Q: What does r²SCAN give for the (211) surface plane of La2Si (I4/mcm)?
A: The workfunction is 2.78 eV.

Q: What does r²SCAN give for tin(IV) selenite (Pa-3)?
A: The volume is 15.5 Å³ per atom.

Task: estimate the r2SCANh result for KPbBiTeO6 (R-3).
Answer: net magnetization 0.00 μB/atom

Q: What does the study of adsorption in HSE06+D4 (starting from r2SCAN's structures) give for the (110) surface plane of AgBi2TaO4(TeO3)2 (P-1) (slab: large)?
A: The energy of adsorption of CO from the D4-corrected HSE06 hybrid functional is -0.50 eV.

Q: What does r²SCAN give for the (001) surface plane of Na5Ta12N20 (C2/m)?
A: The surface energy is 1.24 J m⁻².

Q: What does r2SCAN+rVV10 give for the (010) surface of AgZnInSe3 (Cm)?
A: The surface energy is 0.46 J m⁻².

Q: What does r2SCAN+U+rVV10 give for LiCuO2 (C2/m)?
A: The crystal density is 4.50 g cm⁻³ and the formation energy ΔE_cp relative to the most competing phases is 45 meV/atom.

Q: What does r2SCAN+rVV10 give for the (010) surface of SnGe3(SeO3)8 (P21/c)?
A: The surface energy is 0.95 J m⁻².

Q: What does r2SCAN+rVV10 give for the (001) surface of LiCaAs (Pnma)?
A: The surface energy is 1.00 J m⁻².

Q: What does r2SCAN+rVV10 give for ordered RbTe0.5S0.5 (R3m)?
A: The ΔH_f is -0.98 eV per atom.

Q: What does r²SCAN give for the (10-1) surface plane of Ti3TaOs5Ge (P21/m)?
A: The surface energy is 2.72 J m⁻².

Q: What does r²SCAN give for Ta9S5 (Aem2)?
A: The K_0 is 142 GPa.

Q: What does r2SCAN+U+rVV10 give for VWO5 (P4/n)?
A: The shear modulus is 36 GPa and the E is 81 GPa.

Task: estimate the r²SCAN result for Zr2Ru3In2 (I4/mmm).
Answer: net magnetization 0.00 μB/atom

Q: What does HSE give for CuV2O5 (P1)?
A: The calculated smallest direct band-gap energy E_g,dir is 1.27 eV.

Task: estimate the r²SCAN result for MnIrSi2 (Fm-3m).
Answer: volume 11.8 Å³ per atom

When GdVO4 (I41/amd) is measured, the density is 5.47 g/cm³ (single crystal).
Q: What does r²SCAN give for GdVO4 (I41/a)?
A: The crystal density is 6.18 g cm⁻³, the formation energy ΔE_cp relative to the most competing phases is 22 meV/atom and the cohesive energy (E_coh) is 6.57 eV per atom.

Q: What does r2SCAN+rVV10 give for OsSbAs (Pmn21)?
A: The volume is 19.1 Å³ per atom.

Task: estimate the r2SCAN+rVV10 result for Zr3In2C2Bi2 (R-3m).
Answer: crystal density 8.13 g cm⁻³, formation energy ΔE_cp relative to the most competing phases 43 meV/atom, cohesive energy (E_coh) 5.46 eV per atom and density of states at the Fermi energy 0.38 per eV per atom

Task: estimate the r²SCAN result for Ta8Au4N3 (P2/m).
Answer: crystal density 16.61 g cm⁻³, formation energy ΔE_cp relative to the most competing phases 66 meV/atom, cohesive energy (E_coh) 6.66 eV per atom and density of states at the Fermi energy 0.46 per eV per atom

Task: estimate the r²SCAN result for the (010) surface plane of Be2SnSiAs4 (Pc).
Answer: E_vac − E_VBM 5.13 eV

Task: estimate the r²SCAN result for Li2Y3CoC3 (P42/mmc).
Answer: crystal density 4.35 g cm⁻³, formation energy ΔE_cp relative to the most competing phases 162 meV/atom, cohesive energy (E_coh) 4.95 eV per atom and density of states at the Fermi energy 0.07 per eV per atom

Task: estimate the r2SCAN+rVV10 result for KSrCa3Co8GaGe7 (P4/nmm).
Answer: ΔH_f -0.32 eV per atom

Q: What does r²SCAN give for the (0001) surface of Lu7Zr8N16 (R-3m)?
A: The workfunction is 6.41 eV.